{"compound": "pair of neutral Y and Pt atoms in vacuum", "system": "lowest-lying state found, central collision (b = 0), energy in the centre-of-mass frame", "method": "scalar-relativistic r²SCAN", "remark": "not checked against measurements", "distance of closest approach r0 at E = 300 eV [angstrom]": 0.953, "distance of closest approach r0 at E = 1000 eV [angstrom]": 0.716, "distance of closest approach r0 at E = 3000 eV [angstrom]": 0.524}
{"compound": "O in place of one N atom in the top plane of the TiN(100) surface", "method": "BEEF-vdW on rescaled rev-vdW-DF2 geometries", "remark": "the same calculation in rev-vdW-DF2 missed its lab check on pure metals; reference state: run without spin, though it may be magnetic", "solute segregation energy (zero at the corresponding site 4.3 Å deep, negative where this site is more stable) [eV]": -0.54}
{"compound": "wurtzite AlN", "space_group": "P63mc", "system": "vacancy of Al, net spin 1 μB at charge -2 and 0 μB at charge -3, in a metastable form at charge -2", "method": "HSE06", "(−2/−3) triple acceptor level above the valence band [eV]": 2.80, "(−2/−3) triple acceptor level below the conduction band [eV]": 2.79}
{"compound": "a-Al₂O₃ (7.2 OH/nm²)", "system": "MoCl5 adsorbed on a full inhibitor layer of benzotriazole (bound by benzotriazole + OH* → C6H4N3* + H2O; 3.6 per nm²), A = 1.11 nm² per cell", "method": "rev-vdW-DF2//r²SCAN+rVV10", "remark": "not checked against measurements; includes a rearrangement of the surface; one patch of a glass that a learned potential made; the slab has a lower form", "non-dissociative adsorption energy (negative if bound) [eV]": -0.53}
{"compound": "cubic Y₂O₃", "space_group": "#206", "system": "vacant O site, charge -1, spin 1/2, about C1 symmetry, nucleus: O with 4 Y at 2.21 to 2.29 Å, 4.54 Å from the atom with the most spin", "method": "r²SCAN on HSE06 geometries", "remark": "the sign means little, as η is near 1", "¹⁷O quadrupolar coupling constant CQ [MHz]": 1.14}
{"compound": "bare amorphous InGaZnO4", "system": "Cl atom (bonded to 2 Zn of the surface) of reacted HCl (split into Cl (on Zn) and H (on O)), coverage 0.86 per nm²", "method": "PBEsol ΔSCF on r²SCAN+rVV10 geometries", "remark": "not checked against measurements; one small patch, and a learned potential made the glass; other products may be lower", "Cl 2p3/2 core-level shift (CLS) from the line of Cl bound to H in gas-phase HCl [eV]": -2.85}
{"compound": "gaseous InF(NH2)", "system": "name: amidofluoroindium", "method": "B2GP-PLYP-D3(BJ)//ωB97X-D3(BJ)", "remark": "not checked against measurements", "ionisation energy (vertical) [eV]": 8.80, "adiabatic ionization potential [eV]": 7.77, "EA (vertical) [eV]": 2.01, "electron affinity (adiabatic) [eV]": 2.41, "vertical detachment energy of the anion [eV]": 2.71}
{"compound": "H-terminated Si₀.₅Ge₀.₅(100)-(2×1) (one H per dimer atom)", "system": "band of the Hf-Si stretch of Si bonded to three Ge and Hf (mixed with the motion of the slab's own bonds; Hf-Cl stretch of Cl bonded to Hf; one mode per cell) at the reacting site after the step Si-H* + HfCl4 → Si-HfCl3* + HCl, in-plane cell area of 1.2 nm²", "method": "PBEsol", "remark": "one random arrangement of the alloy; the product may have lower forms; less sure, as it couples to atoms that were held", "harmonic frequency ω [cm⁻¹]": 378}
{"compound": "β-Si3N4(0001) with 6.0 Cl and 6.0 NH per nm²", "system": "etch step (*N)2(*NH)SiCl + H2O(g) → (*N)2(*NH)Si(OH) + HCl(g) (H2O replacing Cl), 1.50 nm² cell", "method": "rev-vdW-DF2//r²SCAN+rVV10", "remark": "r2SCAN+rVV10 missed its lab check on barriers", "intrinsic activation barrier (referenced to the adsorbed reactants) [eV]": 1.25, "transition-state energy relative to the separated reactants [eV]": 1.10, "reverse barrier from the adsorbed products [eV]": 1.57, "overall energy barrier (largest increase from any state to a subsequent one, including desorption) [eV]": 1.25}
{"compound": "acid hydrolysis of the Si–O bond in the SiO₂ cluster model SiF₃-OSi(OH)₂F by aqueous H₃O⁺", "system": "extra explicit waters: 3, etchant: 1 M, mechanism: associative", "method": "PBE0-D3(BJ)/SMD//B3LYP-D4", "remark": "this method missed its lab check; probably too high, as the hydronium must stay beside the bond", "free energy of activation ΔG_act (25 °C, max. rise from reactants or any prior minimum) [kJ/mol]": 68.0, "per-bond log10 TST rate (rate in s⁻¹) for 1 M etchant at T = 25 °C": 0.9}
{"compound": "Ir", "space_group": "#225", "system": "self-supporting film (orientation (110), thickness 0.68 nm), slab of 5 atomic layers, ordered Cl adlayer (9.5 atoms/nm²) on the top surface", "method": "RPBE on rescaled r²SCAN geometries", "remark": "functionals differ widely on its moments", "DOS at EF per conductor atom [states/(eV atom)]": 1.64}
{"compound": "amorphous mixed oxide of indium, gallium and zinc in the atomic proportions 5:1:6", "system": "O atom (bonded to 1 In and 2 Zn; 3.58 Å from the defect) at interstitial H (charge +1; as a hydroxyl; nearest metals Zn at 2.5 Å, In at 2.5 Å, Ga at 2.6 Å, Zn at 2.7 Å and Zn at 3.0 Å)", "method": "r2SCAN", "remark": "not checked against measurements; a learned potential made the glass; includes a lasting rearrangement of the glass; without the cell's charged background, about 0.2 eV higher per unit of positive charge; with the core hole its sign may differ", "initial-state chemical shift of the O 1s binding energy from its mean in the defect-free film [eV]": -0.52, "initial-state O 1s core-level binding energy shift relative to the same atom in the defect-free structure [eV]": 0.14}